DFT results

Compound; Space group; Theory; Total magnetic moment per atom [Bohr magnetons per atom]
rhombohedral In3ScCu6Lu2O12; R-3, #148; r²SCAN+U; 0.00